[r²SCAN] Al4CuNi5 (110) surface (P4/mmm), 4.1 Å thick layer: theoretical bandgap energy = 0.00 eV